DFT results

## monoclinic ScSe2 (C2/m)
r2SCAN results
minimum Se–Se interatomic distance: 2.38 Å
closest Sc–Se contact distance: 2.68 Å

## tetragonal PbTeO3 (P41)
r2SCAN results
closest Te–O contact distance: 1.87 Å
closest Pb–O contact distance: 2.25 Å

## monoclinic Mo2MgO7 (P21)
r2SCAN results
closest Mo–O contact distance: 1.69 Å
closest Mg–O contact distance: 1.99 Å

## hexacelsian (Al2BaSi2O8) (P-3)
r2SCAN results
closest Si–O contact distance: 1.59 Å
closest Al–O contact distance: 1.70 Å
closest Ba–O contact distance: 2.81 Å

## orthorhombic SnCa3F2 (Cmcm)
r2SCAN results
closest Ca–F contact distance: 2.28 Å
closest Ca–Sn contact distance: 3.33 Å

## Sr6Te5Se (C2/m)
r2SCAN+rVV10 results
closest Sr–Se contact distance: 3.20 Å
closest Sr–Te contact distance: 3.29 Å

## tetragonal WVO4 (I41md)
r2SCAN+U results
closest W–O contact distance: 1.91 Å
closest V–O contact distance: 1.98 Å

## alpha-Ta2SrO6
r2SCAN results
closest Ta–O contact distance: 1.91 Å
closest Sr–O contact distance: 2.54 Å

## Th3P4-type La3Te4
r2SCAN+rVV10 results
closest La–Te contact distance: 3.26 Å

## Ba5(BO3)3Br (C2221)
r2SCAN results
closest B–O contact distance: 1.38 Å
closest Ba–O contact distance: 2.55 Å
closest Ba–Br contact distance: 3.15 Å

## Ag5(BF4)2F4 (P-1)
r2SCAN results
closest B–F contact distance: 1.40 Å
closest Ag–F contact distance: 2.11 Å

## tetragonal Fe2BaAs2 (I4/mmm)
r2SCAN results
closest Fe–As contact distance: 2.45 Å
closest Ba–As contact distance: 3.44 Å

## tetragonal MoGdO4 (I41/amd)
r2SCAN+U results
closest Mo–O contact distance: 1.83 Å
closest Gd–O contact distance: 2.33 Å

## Ni3Si (Pm-3m)
r2SCAN results
minimum Ni–Ni interatomic distance: 2.45 Å
closest Ni–Si contact distance: 2.45 Å

## monoclinic PdGeS3 (C2/m)
r2SCAN+rVV10 results
closest Ge–S contact distance: 2.23 Å
closest Pd–S contact distance: 2.33 Å

## layered perovskite Ti3La2Li2O10
r2SCAN results
closest Ti–O contact distance: 1.77 Å
closest Li–O contact distance: 2.03 Å
closest La–O contact distance: 2.53 Å

## hexagonal InPdYb (P-62m)
r2SCAN results
closest Pd–In contact distance: 2.78 Å
closest Yb–Pd contact distance: 3.03 Å

## NiPNO5 (Pmn21)
r2SCAN+U+rVV10 results
closest N–O contact distance: 1.11 Å
closest P–O contact distance: 1.52 Å
closest Ni–O contact distance: 1.93 Å

## Na3MnF6 (P21/c)
r2SCAN+U results
closest Mn–F contact distance: 1.86 Å
closest Na–F contact distance: 2.23 Å

## tetragonal AgErTe2 (P-421m)
r2SCAN+rVV10 results
closest Ag–Te contact distance: 2.87 Å
closest Er–Te contact distance: 3.00 Å

## triclinic AuSeO3 (P-1)
r2SCAN+rVV10 results
closest Se–O contact distance: 1.68 Å
closest Au–O contact distance: 1.99 Å

## tetragonal CaRb2H4 (I4/mmm)
r2SCAN results
closest Ca–H contact distance: 2.24 Å
closest Rb–H contact distance: 2.91 Å

## monoclinic NiBa2P2 (C2/m)
r2SCAN+rVV10 results
closest Ni–P contact distance: 2.23 Å
closest Ba–P contact distance: 3.20 Å

## triclinic PbLi3KO4 (P-1)
r2SCAN results
closest Li–O contact distance: 1.94 Å
closest Pb–O contact distance: 2.07 Å
closest K–O contact distance: 2.62 Å